DFT results

HSE06 hybrid DFT run on NbW5Mo (space group Fmm2), +1% biaxial strain in the (010) plane finished: calculated band gap Eg = 0.00 eV